Relaxed structures from a DFT study of these cases:
- tetrakis(dimethylamido)hafnium adsorbed on a full inhibitor layer of diethyl disulfide (bound by Et2S2 → 2 C2H5S*; 2.5 per nm²) on bare Ru(0001)
- the reaction Hf(NMe2)4 → C8H23HfN4* + H* (by C-H scission; Hf(NMe2)4 = tetrakis(dimethylamido)hafnium) at a full inhibitor layer of diethyl disulfide (bound by Et2S2 → 2 C2H5S*; 2.5 per nm²) on bare Ru(0001)
- the reaction [C2H5S]* + Hf(NMe2)4 → NMe2* + [C2H5S]Hf(NMe2)3 (Hf(NMe2)4 = tetrakis(dimethylamido)hafnium) at a full inhibitor layer of diethyl disulfide (bound by Et2S2 → 2 C2H5S*; 2.5 per nm²) on bare Ru(0001)
- the reaction Hf(NMe2)4 → Hf(NMe2)3* + NMe2* (Hf(NMe2)4 = tetrakis(dimethylamido)hafnium) at a full inhibitor layer of diethyl disulfide (bound by Et2S2 → 2 C2H5S*; 2.5 per nm²) on bare Ru(0001)
- tetrakis(dimethylamido)hafnium adsorbed on a full inhibitor layer of diethyl disulfide (bound by Et2S2 → 2 C2H5S*; 2.5 per nm²), less one molecule per cell, on bare Ru(0001)
- the reaction Hf(NMe2)4 → Hf(NMe2)3* + NMe2* (Hf(NMe2)4 = tetrakis(dimethylamido)hafnium) at a full inhibitor layer of diethyl disulfide (bound by Et2S2 → 2 C2H5S*; 2.5 per nm²), less one molecule per cell, on bare Ru(0001)
- the reaction Hf(NMe2)4 → C8H23HfN4* + H* (by C-H scission; Hf(NMe2)4 = tetrakis(dimethylamido)hafnium) at a full inhibitor layer of diethyl disulfide (bound by Et2S2 → 2 C2H5S*; 2.5 per nm²), less one molecule per cell, on bare Ru(0001)
- the reaction [C2H5S]* + Hf(NMe2)4 → NMe2* + [C2H5S]Hf(NMe2)3 (Hf(NMe2)4 = tetrakis(dimethylamido)hafnium) at a full inhibitor layer of diethyl disulfide (bound by Et2S2 → 2 C2H5S*; 2.5 per nm²), less one molecule per cell, on bare Ru(0001)

They can include metastable forms and reference structures, such as a clean host or a free molecule. Learned potentials proposed many of the starting structures, and made any amorphous part.

A slab (C20H54HfN4Ru100S6), relaxed in r2SCAN+rVV10 with the first 50 atoms held:
185
Lattice="13.485 0 0 -6.7425 11.6784 0 0 0 27.5" pbc="T T F"
Ru 0 1.557 6
Ru 2.697 1.557 6
Ru 5.394 1.557 6
Ru 8.091 1.557 6
Ru 10.788 1.557 6
Ru -1.349 3.893 6
Ru 1.348 3.893 6
Ru 4.045 3.893 6
Ru 6.742 3.893 6
Ru 9.439 3.893 6
Ru -2.697 6.229 6
Ru 0 6.229 6
Ru 2.697 6.229 6
Ru 5.394 6.229 6
Ru 8.091 6.229 6
Ru -4.046 8.564 6
Ru -1.349 8.564 6
Ru 1.348 8.564 6
Ru 4.045 8.564 6
Ru 6.742 8.564 6
Ru -5.394 10.9 6
Ru -2.697 10.9 6
Ru 0 10.9 6
Ru 2.697 10.9 6
Ru 5.394 10.9 6
Ru 1.348 0.779 8.126
Ru 4.045 0.779 8.126
Ru 6.742 0.779 8.126
Ru 9.439 0.779 8.126
Ru 12.136 0.779 8.126
Ru 0 3.114 8.126
Ru 2.697 3.114 8.126
Ru 5.394 3.114 8.126
Ru 8.091 3.114 8.126
Ru 10.788 3.114 8.126
Ru -1.349 5.45 8.126
Ru 1.348 5.45 8.126
Ru 4.045 5.45 8.126
Ru 6.742 5.45 8.126
Ru 9.439 5.45 8.126
Ru -2.697 7.786 8.126
Ru 0 7.786 8.126
Ru 2.697 7.786 8.126
Ru 5.394 7.786 8.126
Ru 8.091 7.786 8.126
Ru -4.046 10.121 8.126
Ru -1.349 10.121 8.126
Ru 1.348 10.121 8.126
Ru 4.045 10.121 8.126
Ru 6.742 10.121 8.126
Ru 2.695 1.557 10.223
Ru 10.794 1.554 10.223
Ru -1.346 3.894 10.25
Ru 1.351 3.886 10.242
Ru 4.038 3.901 10.234
Ru 6.742 3.89 10.223
Ru 9.437 3.892 10.245
Ru -2.694 6.238 10.229
Ru 8.09 6.239 10.244
Ru -4.047 8.555 10.248
Ru -5.401 10.897 10.25
Ru 0 10.891 10.226
Ru 2.707 10.895 10.246
Ru 0.004 1.546 10.277
Ru 5.386 1.552 10.253
Ru 8.089 1.557 10.257
Ru -0.002 6.218 10.254
Ru 2.693 6.234 10.253
Ru 5.388 6.241 10.253
Ru -1.355 8.567 10.269
Ru 1.362 8.568 10.253
Ru 4.052 8.566 10.251
Ru 6.758 8.561 10.258
Ru -2.696 10.906 10.256
Ru 5.408 10.899 10.269
Ru 4.048 0.784 12.322
Ru 6.742 0.768 12.315
Ru 9.444 0.776 12.31
Ru 5.396 3.121 12.292
Ru 8.084 3.116 12.316
Ru 10.788 3.124 12.303
Ru 0.008 3.169 12.282
Ru 2.709 3.156 12.321
Ru -1.336 5.414 12.335
Ru 1.351 5.452 12.336
Ru 4.032 5.453 12.285
Ru 6.728 5.468 12.305
Ru 9.442 5.458 12.299
Ru -2.713 7.816 12.341
Ru 0.005 7.777 12.305
Ru 2.714 7.773 12.348
Ru 5.406 7.81 12.304
Ru -4.029 10.092 12.283
Ru -1.375 10.113 12.335
Ru 1.385 10.123 12.316
Ru 4.037 10.074 12.288
Ru 6.732 10.121 12.319
Ru 1.35 0.77 12.376
Ru 12.15 0.762 12.387
Ru 8.017 7.823 12.358
H 0.021 0.045 13.415
S 10.756 1.605 14.002
S 2.672 1.654 14.039
S 6.686 3.891 14.012
S -2.715 6.209 14.004
S 0.019 10.861 14.006
S 1.44 6.957 14.106
H -4.362 10.25 14.254
C 7.271 8.005 14.411
H 6.201 7.721 14.526
H 4.083 9.615 14.649
H 7.842 7.145 14.806
H 3.475 5.03 15.046
H 0.937 3.715 15.055
H 0 2.225 15.161
N 7.507 9.21 15.177
C -4.624 9.66 15.186
H -3.892 8.847 15.251
H 3.01 10.855 15.32
H 4.128 6.635 15.404
C 3.518 9.908 15.548
C 0.778 2.814 15.656
C 3.421 5.874 15.746
H 2.738 9.147 15.686
C 10.721 1.733 15.838
C 2.048 2.001 15.75
H 9.065 3.094 15.804
H 5.138 3.575 15.791
C 6.229 3.605 15.781
C -2.81 6.127 15.846
C 2.015 6.423 15.79
C -0.113 10.648 15.833
H -2.258 10.675 15.822
H 8.598 1.41 15.977
H 6.609 2.608 16.01
H -0.002 9.572 15.995
H -4.453 10.387 15.988
H 5.207 0.569 16.124
H 11.483 2.468 16.101
H -2.65 5.075 16.096
H 1.292 5.677 16.125
H 9.649 6.399 16.103
H 11.024 0.752 16.212
H 1.88 1.029 16.222
H -0.78 6.779 16.161
H -1.965 8.08 16.192
C 9.339 2.152 16.282
H 2.854 2.528 16.267
C -1.438 11.18 16.333
H 0.746 11.161 16.271
H 1.935 7.304 16.432
H 6.372 5.656 16.457
C -1.788 7.043 16.485
H 7.875 4.744 16.585
H 0.423 3.105 16.65
C 6.791 4.674 16.687
H 3.729 5.53 16.739
N 4.401 10.005 16.686
Hf 6.385 9.653 16.854
H 9.294 2.276 17.369
H -1.537 11.019 17.411
H -1.838 6.974 17.576
H 6.566 4.438 17.732
H 8.641 7.927 17.655
C 3.687 10.311 17.91
N -6.224 11.172 17.92
H 3.175 11.285 17.855
H 12.371 0.821 17.955
N 6.576 8.011 18.049
H 2.921 9.552 18.133
H -4.423 10.108 18.216
H 0.448 1.567 18.31
H 7.962 6.427 18.284
H 2.473 0.185 18.351
C 7.904 7.522 18.358
C -0.156 0.659 18.452
H 4.577 7.763 18.629
C -4.935 11.01 18.562
H 5.569 6.31 18.795
H 4.371 10.349 18.767
C 5.574 7.405 18.896
H 8.226 7.798 19.375
H 13.141 0.567 19.535
H -5.028 10.935 19.657
H 5.742 7.627 19.963

A slab (C12H30Ru100S6), relaxed in r2SCAN+rVV10 with the first 50 atoms held:
148
Lattice="13.485 0 0 -6.7425 11.6784 0 0 0 25" pbc="T T F"
Ru 0 1.557 6
Ru 2.697 1.557 6
Ru 5.394 1.557 6
Ru 8.091 1.557 6
Ru 10.788 1.557 6
Ru -1.349 3.893 6
Ru 1.348 3.893 6
Ru 4.045 3.893 6
Ru 6.742 3.893 6
Ru 9.439 3.893 6
Ru -2.697 6.229 6
Ru 0 6.229 6
Ru 2.697 6.229 6
Ru 5.394 6.229 6
Ru 8.091 6.229 6
Ru -4.046 8.564 6
Ru -1.349 8.564 6
Ru 1.348 8.564 6
Ru 4.045 8.564 6
Ru 6.742 8.564 6
Ru -5.394 10.9 6
Ru -2.697 10.9 6
Ru 0 10.9 6
Ru 2.697 10.9 6
Ru 5.394 10.9 6
Ru 1.348 0.779 8.126
Ru 4.045 0.779 8.126
Ru 6.742 0.779 8.126
Ru 9.439 0.779 8.126
Ru 12.136 0.779 8.126
Ru 0 3.114 8.126
Ru 2.697 3.114 8.126
Ru 5.394 3.114 8.126
Ru 8.091 3.114 8.126
Ru 10.788 3.114 8.126
Ru -1.349 5.45 8.126
Ru 1.348 5.45 8.126
Ru 4.045 5.45 8.126
Ru 6.742 5.45 8.126
Ru 9.439 5.45 8.126
Ru -2.697 7.786 8.126
Ru 0 7.786 8.126
Ru 2.697 7.786 8.126
Ru 5.394 7.786 8.126
Ru 8.091 7.786 8.126
Ru -4.046 10.121 8.126
Ru -1.349 10.121 8.126
Ru 1.348 10.121 8.126
Ru 4.045 10.121 8.126
Ru 6.742 10.121 8.126
Ru 2.694 1.555 10.23
Ru 10.794 1.555 10.233
Ru 1.352 3.886 10.243
Ru 4.039 3.899 10.246
Ru 6.742 3.896 10.223
Ru -2.693 6.236 10.232
Ru 4.057 8.571 10.238
Ru -5.396 10.895 10.249
Ru 0.002 10.894 10.229
Ru 2.705 10.892 10.249
Ru 0.003 1.545 10.264
Ru 5.39 1.554 10.251
Ru 8.089 1.56 10.253
Ru -1.348 3.896 10.256
Ru 9.437 3.892 10.261
Ru -0.006 6.217 10.261
Ru 2.695 6.235 10.253
Ru 5.392 6.24 10.252
Ru 8.087 6.236 10.252
Ru -4.049 8.567 10.251
Ru -1.356 8.569 10.266
Ru 1.362 8.57 10.253
Ru 6.741 8.564 10.258
Ru -2.702 10.901 10.257
Ru 5.402 10.899 10.254
Ru 1.315 0.746 12.338
Ru 12.179 0.739 12.342
Ru 4.044 0.783 12.323
Ru 6.745 0.763 12.311
Ru 9.45 0.774 12.312
Ru 5.389 3.12 12.305
Ru 8.086 3.12 12.323
Ru 10.796 3.109 12.319
Ru 0.009 3.155 12.28
Ru 2.7 3.152 12.328
Ru -1.332 5.416 12.343
Ru 1.353 5.443 12.34
Ru 4.04 5.458 12.29
Ru 6.731 5.502 12.339
Ru 9.436 5.462 12.315
Ru -2.715 7.829 12.341
Ru 0.009 7.779 12.307
Ru 5.411 7.798 12.301
Ru 8.043 7.819 12.298
Ru -4.05 10.07 12.296
Ru -1.388 10.111 12.341
Ru 1.398 10.125 12.329
Ru 4.059 10.068 12.29
Ru 6.758 10.115 12.304
Ru 2.731 7.787 12.351
S 10.804 1.535 14.003
S 2.644 1.588 13.999
S 6.683 3.933 14.008
S -2.715 6.263 14.015
S 0.013 10.884 14.001
S 1.419 6.985 14.063
H 3.097 4.906 15.272
H 0.969 3.518 15.418
H 3.997 6.419 15.432
H 0.162 1.953 15.499
H -2.172 8.729 15.505
H 8.442 1.893 15.631
H 6.721 6.305 15.734
H 5.485 1.159 15.752
C 10.55 1.521 15.829
C 2.287 1.849 15.792
C 6.376 4.179 15.816
C 1.882 6.599 15.808
C -2.82 6.705 15.809
C -0.072 11.042 15.835
C 0.958 2.558 15.942
H 9.405 3.344 15.86
H 5.29 4.222 15.907
C 3.181 5.828 15.858
H -0.865 7.62 15.909
H -2.2 11.36 15.906
H -3.869 6.956 15.971
H 10.483 0.466 16.102
C -1.906 7.869 16.125
H 0.871 11.508 16.13
C 5.459 0.177 16.232
H 2.289 0.857 16.247
C 9.301 2.302 16.169
H 3.126 2.429 16.185
H 8.134 5.358 16.201
H 1.043 6.029 16.215
H -0.102 10.022 16.223
H 11.449 1.953 16.27
H 6.74 3.28 16.316
C 7.052 5.438 16.311
H 1.948 7.562 16.319
H -2.57 5.799 16.366
H 3.431 5.574 16.893
H 0.732 2.73 16.999
H 9.103 2.266 17.245
H -1.994 8.144 17.181
H 5.423 0.309 17.317
H 6.822 5.604 17.367

A slab (C20H54HfN4Ru100S6), relaxed in r2SCAN+rVV10 with the first 50 atoms held:
185
Lattice="13.485 0 0 -6.7425 11.6784 0 0 0 27.5" pbc="T T F"
Ru 0 1.557 6
Ru 2.697 1.557 6
Ru 5.394 1.557 6
Ru 8.091 1.557 6
Ru 10.788 1.557 6
Ru -1.349 3.893 6
Ru 1.348 3.893 6
Ru 4.045 3.893 6
Ru 6.742 3.893 6
Ru 9.439 3.893 6
Ru -2.697 6.229 6
Ru 0 6.229 6
Ru 2.697 6.229 6
Ru 5.394 6.229 6
Ru 8.091 6.229 6
Ru -4.046 8.564 6
Ru -1.349 8.564 6
Ru 1.348 8.564 6
Ru 4.045 8.564 6
Ru 6.742 8.564 6
Ru -5.394 10.9 6
Ru -2.697 10.9 6
Ru 0 10.9 6
Ru 2.697 10.9 6
Ru 5.394 10.9 6
Ru 1.348 0.779 8.126
Ru 4.045 0.779 8.126
Ru 6.742 0.779 8.126
Ru 9.439 0.779 8.126
Ru 12.136 0.779 8.126
Ru 0 3.114 8.126
Ru 2.697 3.114 8.126
Ru 5.394 3.114 8.126
Ru 8.091 3.114 8.126
Ru 10.788 3.114 8.126
Ru -1.349 5.45 8.126
Ru 1.348 5.45 8.126
Ru 4.045 5.45 8.126
Ru 6.742 5.45 8.126
Ru 9.439 5.45 8.126
Ru -2.697 7.786 8.126
Ru 0 7.786 8.126
Ru 2.697 7.786 8.126
Ru 5.394 7.786 8.126
Ru 8.091 7.786 8.126
Ru -4.046 10.121 8.126
Ru -1.349 10.121 8.126
Ru 1.348 10.121 8.126
Ru 4.045 10.121 8.126
Ru 6.742 10.121 8.126
Ru 2.697 1.553 10.228
Ru 8.09 1.555 10.247
Ru 10.792 1.555 10.237
Ru -1.349 3.894 10.243
Ru 1.345 3.9 10.241
Ru 6.747 3.897 10.226
Ru -2.686 6.231 10.228
Ru 2.694 6.226 10.231
Ru 5.39 6.23 10.237
Ru 4.05 8.549 10.237
Ru -4.054 8.574 10.249
Ru 6.738 8.583 10.236
Ru -2.694 10.892 10.247
Ru -0.002 10.893 10.228
Ru 2.689 10.894 10.237
Ru 0.001 1.542 10.286
Ru 5.396 1.558 10.26
Ru 4.043 3.896 10.258
Ru 9.448 3.893 10.262
Ru -0.003 6.217 10.258
Ru 8.089 6.234 10.251
Ru -1.357 8.573 10.263
Ru 1.353 8.568 10.251
Ru -5.402 10.909 10.266
Ru 5.417 10.915 10.273
Ru 1.322 0.734 12.337
Ru 4.026 0.784 12.315
Ru 6.746 0.769 12.315
Ru 9.443 0.782 12.296
Ru 0.004 3.138 12.293
Ru 2.685 3.085 12.3
Ru 5.394 3.123 12.315
Ru 8.085 3.127 12.313
Ru 10.788 3.083 12.322
Ru -1.322 5.428 12.331
Ru 1.334 5.435 12.33
Ru 4.045 5.462 12.32
Ru 6.744 5.458 12.299
Ru 9.441 5.456 12.319
Ru -2.697 7.818 12.33
Ru 0.001 7.784 12.269
Ru 2.69 7.81 12.32
Ru 5.45 7.837 12.296
Ru 8.094 7.797 12.274
Ru -4.044 10.089 12.296
Ru -1.386 10.112 12.338
Ru 1.374 10.111 12.322
Ru 4.023 10.098 12.252
Ru 12.174 0.77 12.368
Ru 6.729 10.103 12.5
S 2.684 6.235 14.026
S -2.628 6.27 14.026
S 0.042 10.883 14.019
S 10.604 1.596 14.1
S 2.926 1.694 14.143
S 6.827 3.993 14.077
N 5.94 8.869 14.053
H 4.164 10.086 14.258
H -0.336 3.072 14.389
H 7.668 7.676 14.441
H -4.007 9.787 14.591
C 4.784 9.343 14.811
H 1.21 3.76 14.955
C 6.892 8.256 14.973
H 4.12 8.517 15.079
H 8.654 2.275 15.241
Hf 0.815 0.254 15.315
H 5.793 1.692 15.306
C 0.273 3.305 15.291
H -0.076 6.965 15.279
H -1.091 8.405 15.303
H 4.069 3.392 15.395
H -2.545 10.265 15.44
C 9.643 2.031 15.631
H 10.374 4.026 15.634
H 8.421 4.926 15.572
H 6.375 7.557 15.641
H 1.597 9.004 15.594
H 7.396 9.008 15.586
C -3.6 10.003 15.595
H 2.537 10.487 15.636
C 3.789 2.37 15.653
C 7.35 4.764 15.698
H 6.86 5.734 15.699
H 5.116 9.898 15.689
H -0.312 4.07 15.819
C -2.124 6.581 15.786
C -0.896 7.458 15.811
C 0.425 10.796 15.839
H 4.707 0.456 15.925
H 4.675 5.443 15.916
C 2.625 6.09 15.882
C 4.974 1.506 16.002
N 0.447 2.117 16.098
H 2.085 5.162 16.067
C 1.675 9.982 16.073
H 7.276 0.151 16.169
H 9.583 1.13 16.243
H -1.94 5.603 16.233
H 2.016 6.922 16.237
H -3.64 9.052 16.151
C 10.3 3.194 16.334
H -2.987 7.038 16.274
H -0.455 10.366 16.319
N -4.365 11.024 16.265
H 3.022 2.373 16.429
C 4.003 6.066 16.508
H 11.684 0.977 16.607
H 4.436 7.064 16.572
H 11.308 2.942 16.662
H -0.582 7.658 16.841
H 7.419 2.971 16.927
C 7.002 3.978 16.941
N 6.361 11.155 16.853
H 5.317 1.7 17.023
H 5.923 3.894 17.066
H 1.852 9.847 17.146
H 4.259 11.109 17.148
C 11.864 0.114 17.238
H 9.725 3.509 17.209
C 0.532 2.456 17.504
H 3.951 5.655 17.521
H 7.532 9.544 17.544
C -3.954 11.167 17.644
H 1.435 3.044 17.741
H 5.786 9.307 17.714
H -2.923 11.535 17.73
H -0.327 3.066 17.823
H 7.4 4.498 17.818
C 6.598 10.055 17.762
H 0.549 1.553 18.115
H 2.139 0.185 18.175
H -3.988 10.203 18.175
H 11.888 0.447 18.289
H 6.633 10.405 18.807

A slab (C12H30Ru100S6), relaxed in r2SCAN+rVV10 with the first 50 atoms held:
148
Lattice="13.485 0 0 -6.7425 11.6784 0 0 0 25" pbc="T T F"
Ru 0 1.557 6
Ru 2.697 1.557 6
Ru 5.394 1.557 6
Ru 8.091 1.557 6
Ru 10.788 1.557 6
Ru -1.349 3.893 6
Ru 1.348 3.893 6
Ru 4.045 3.893 6
Ru 6.742 3.893 6
Ru 9.439 3.893 6
Ru -2.697 6.229 6
Ru 0 6.229 6
Ru 2.697 6.229 6
Ru 5.394 6.229 6
Ru 8.091 6.229 6
Ru -4.046 8.564 6
Ru -1.349 8.564 6
Ru 1.348 8.564 6
Ru 4.045 8.564 6
Ru 6.742 8.564 6
Ru -5.394 10.9 6
Ru -2.697 10.9 6
Ru 0 10.9 6
Ru 2.697 10.9 6
Ru 5.394 10.9 6
Ru 1.348 0.779 8.126
Ru 4.045 0.779 8.126
Ru 6.742 0.779 8.126
Ru 9.439 0.779 8.126
Ru 12.136 0.779 8.126
Ru 0 3.114 8.126
Ru 2.697 3.114 8.126
Ru 5.394 3.114 8.126
Ru 8.091 3.114 8.126
Ru 10.788 3.114 8.126
Ru -1.349 5.45 8.126
Ru 1.348 5.45 8.126
Ru 4.045 5.45 8.126
Ru 6.742 5.45 8.126
Ru 9.439 5.45 8.126
Ru -2.697 7.786 8.126
Ru 0 7.786 8.126
Ru 2.697 7.786 8.126
Ru 5.394 7.786 8.126
Ru 8.091 7.786 8.126
Ru -4.046 10.121 8.126
Ru -1.349 10.121 8.126
Ru 1.348 10.121 8.126
Ru 4.045 10.121 8.126
Ru 6.742 10.121 8.126
Ru 0.001 1.551 10.245
Ru 2.694 1.556 10.234
Ru 8.09 1.559 10.238
Ru 10.795 1.553 10.249
Ru 1.349 3.892 10.241
Ru 4.045 3.901 10.242
Ru 6.748 3.893 10.229
Ru 0.009 6.227 10.248
Ru 2.691 6.222 10.248
Ru 8.088 6.218 10.237
Ru -1.357 8.564 10.241
Ru 6.74 8.562 10.242
Ru -5.401 10.906 10.249
Ru 0 10.893 10.228
Ru 5.392 10.909 10.249
Ru 5.393 1.558 10.261
Ru -1.344 3.893 10.263
Ru 9.446 3.881 10.252
Ru -2.69 6.235 10.257
Ru 5.398 6.235 10.25
Ru -4.041 8.552 10.25
Ru 1.344 8.567 10.254
Ru 4.053 8.565 10.263
Ru -2.69 10.898 10.263
Ru 2.692 10.897 10.261
Ru 1.312 0.787 12.323
Ru 4.043 0.785 12.326
Ru 6.754 0.759 12.31
Ru 9.486 0.795 12.331
Ru -0.035 3.135 12.281
Ru 5.394 3.122 12.319
Ru 8.124 3.1 12.326
Ru 2.703 3.16 12.318
Ru 10.798 3.155 12.302
Ru -1.384 5.428 12.303
Ru 4.02 5.474 12.285
Ru 6.746 5.489 12.333
Ru 9.488 5.465 12.284
Ru 0.009 7.736 12.338
Ru -2.683 7.759 12.298
Ru 2.741 7.786 12.286
Ru 5.375 7.755 12.303
Ru 8.1 7.786 12.325
Ru -4.02 10.076 12.32
Ru -1.359 10.096 12.335
Ru 1.389 10.099 12.34
Ru 4.052 10.08 12.29
Ru 6.734 10.098 12.335
Ru 12.126 0.79 12.356
Ru 1.349 5.455 12.357
S 2.657 1.617 13.994
S 6.775 3.907 13.992
S -0.045 10.913 14.02
S 8.063 9.307 14.073
S 10.783 0.859 14.297
S 0.629 6.571 14.294
H 2.655 7.95 14.59
H 4.438 10.141 14.576
H 3.336 5.601 15.131
H 6.583 6.986 15.135
C 2.036 7.313 15.248
C 3.993 10.926 15.213
H 2.941 10.682 15.353
H 8.622 5.478 15.603
H 5.414 0.302 15.676
H 5.698 8.414 15.668
C 2.539 1.794 15.823
H 9.145 3.803 15.767
C 7.006 4.064 15.814
C 7.848 8.61 15.774
C -0.487 11.291 15.776
H 7.895 1.009 15.944
C 2.875 6.235 15.899
C 6.576 7.796 15.871
H 8.745 8.01 15.945
H 1.771 2.552 15.985
H 1.568 7.979 15.98
H 1.243 0.103 16.054
H 3.506 2.19 16.145
C 8.413 4.535 16.115
H 6.239 4.767 16.146
H 6.793 3.077 16.228
H -0.84 10.354 16.212
H -3.789 11.391 16.235
H 5.813 11.234 16.327
C 7.422 0.216 16.529
C 2.192 0.464 16.455
H 2.265 5.597 16.543
H 3.672 6.68 16.501
H 7.849 9.464 16.455
C 4.755 11.038 16.518
H 1.437 11.142 16.752
H 6.479 7.371 16.875
H 11.109 0.176 17.13
H 4.674 10.11 17.091
H 8.543 4.681 17.191
H 2.099 0.566 17.54
H 7.082 0.638 17.479

A slab (C20H54HfN4Ru100S6), relaxed in r2SCAN+rVV10 with the first 50 atoms held:
185
Lattice="13.485 0 0 -6.7425 11.6784 0 0 0 27.5" pbc="T T F"
Ru 0 1.557 6
Ru 2.697 1.557 6
Ru 5.394 1.557 6
Ru 8.091 1.557 6
Ru 10.788 1.557 6
Ru -1.349 3.893 6
Ru 1.348 3.893 6
Ru 4.045 3.893 6
Ru 6.742 3.893 6
Ru 9.439 3.893 6
Ru -2.697 6.229 6
Ru 0 6.229 6
Ru 2.697 6.229 6
Ru 5.394 6.229 6
Ru 8.091 6.229 6
Ru -4.046 8.564 6
Ru -1.349 8.564 6
Ru 1.348 8.564 6
Ru 4.045 8.564 6
Ru 6.742 8.564 6
Ru -5.394 10.9 6
Ru -2.697 10.9 6
Ru 0 10.9 6
Ru 2.697 10.9 6
Ru 5.394 10.9 6
Ru 1.348 0.779 8.126
Ru 4.045 0.779 8.126
Ru 6.742 0.779 8.126
Ru 9.439 0.779 8.126
Ru 12.136 0.779 8.126
Ru 0 3.114 8.126
Ru 2.697 3.114 8.126
Ru 5.394 3.114 8.126
Ru 8.091 3.114 8.126
Ru 10.788 3.114 8.126
Ru -1.349 5.45 8.126
Ru 1.348 5.45 8.126
Ru 4.045 5.45 8.126
Ru 6.742 5.45 8.126
Ru 9.439 5.45 8.126
Ru -2.697 7.786 8.126
Ru 0 7.786 8.126
Ru 2.697 7.786 8.126
Ru 5.394 7.786 8.126
Ru 8.091 7.786 8.126
Ru -4.046 10.121 8.126
Ru -1.349 10.121 8.126
Ru 1.348 10.121 8.126
Ru 4.045 10.121 8.126
Ru 6.742 10.121 8.126
Ru 2.695 1.559 10.231
Ru 5.389 1.557 10.249
Ru 8.091 1.567 10.238
Ru 10.787 1.562 10.218
Ru 4.044 3.899 10.234
Ru 6.742 3.897 10.231
Ru 2.695 6.225 10.242
Ru 8.083 6.225 10.246
Ru -1.353 8.562 10.25
Ru 6.745 8.565 10.242
Ru -5.399 10.904 10.245
Ru -0.001 10.891 10.22
Ru 5.393 10.903 10.232
Ru -0.002 1.551 10.251
Ru -1.376 3.899 10.257
Ru 1.36 3.908 10.256
Ru 9.463 3.872 10.282
Ru -2.684 6.239 10.251
Ru -0.002 6.234 10.265
Ru 5.4 6.233 10.253
Ru -4.043 8.554 10.254
Ru 1.343 8.57 10.25
Ru 4.054 8.565 10.254
Ru -2.694 10.898 10.271
Ru 2.69 10.892 10.256
Ru 12.179 0.738 12.314
Ru 1.329 0.787 12.325
Ru 4.054 0.785 12.323
Ru 6.75 0.753 12.293
Ru 9.431 0.774 12.29
Ru 0.023 3.121 12.255
Ru 5.405 3.13 12.308
Ru 8.089 3.099 12.325
Ru 2.714 3.157 12.325
Ru 1.358 5.465 12.349
Ru 4.023 5.471 12.28
Ru 6.727 5.486 12.339
Ru 9.442 5.495 12.266
Ru -2.677 7.78 12.294
Ru 2.756 7.801 12.27
Ru 5.367 7.774 12.298
Ru 8.1 7.782 12.338
Ru -4.024 10.087 12.32
Ru -1.365 10.104 12.333
Ru 1.395 10.107 12.34
Ru 4.054 10.076 12.281
Ru 6.725 10.11 12.336
Ru -1.394 5.43 12.353
Ru 0.004 7.754 12.354
Ru 10.821 3.169 12.573
S 10.779 1.286 14.015
S 2.66 1.622 14.012
S 6.705 3.912 14.026
S -0.066 10.935 14.038
N -1.907 4.399 14.113
S 8 9.304 14.082
H -0.134 3.185 14.322
S 0.793 6.738 14.358
H 9.725 5.379 14.5
H 2.957 7.92 14.461
C -0.843 3.805 14.91
C 10.575 4.922 15.031
H 3.46 5.582 15.008
H -3.151 7.898 15.126
H -1.605 8.722 15.092
H 6.524 6.987 15.237
C 2.333 7.377 15.204
H 5.091 10.6 15.211
H 5.418 8.352 15.281
H -0.237 4.573 15.404
H 5.364 0.537 15.535
H 3.363 10.502 15.547
H 7.767 1.396 15.615
H -1.261 3.137 15.671
H 10.173 4.113 15.657
H -2.47 5.697 15.672
C -0.513 11.574 15.719
C 10.966 0.793 15.793
C 2.344 1.875 15.821
C 6.25 3.959 15.823
C 3.107 6.232 15.821
C 6.28 7.902 15.783
C -2.432 8.441 15.763
C 7.454 8.852 15.794
H 0.743 0.445 15.859
H 1.725 2.774 15.88
H 5.414 4.658 15.875
H 2.065 8.187 15.904
C 4.299 10.963 15.874
H 11.892 1.254 16.14
H 5.887 2.957 16.062
H -2.908 9.375 16.094
C 7.409 0.633 16.312
H 10.122 1.218 16.34
H 3.314 2.089 16.277
H 8.328 8.411 16.276
H 7.217 9.795 16.291
H -0.811 10.718 16.327
H -4.434 11.455 16.311
C 1.667 0.656 16.406
H 7.817 5.337 16.366
H 3.972 6.597 16.379
H 2.489 5.618 16.483
H 1.485 11.615 16.505
H 8.214 3.64 16.657
C 7.412 4.378 16.696
Hf -0.006 7.327 16.756
H 5.997 7.646 16.811
N -1.968 7.635 16.881
H 4.52 10.644 16.898
H 7.138 1.114 17.258
H -3.788 6.666 17.32
H 1.431 0.805 17.464
H -1.486 4.741 17.498
H 2.867 8.564 17.64
H 7.092 4.481 17.738
C -3.011 7.275 17.806
H -0.112 3.71 17.916
N 0.778 8.86 17.871
N 0.259 5.791 18.041
H 2.396 10.205 18.099
C -0.627 4.65 18.163
H -3.507 8.171 18.209
C 2.155 9.141 18.233
H -1.143 9.487 18.486
H -2.603 6.706 18.643
C -0.095 9.638 18.743
H 0.127 10.712 18.663
H 1.936 4.798 18.855
H 2.008 6.564 18.924
C 1.337 5.709 19.007
H -1.004 4.559 19.193
H 2.34 8.902 19.292
H 0.044 9.356 19.797
H 0.951 5.679 20.035
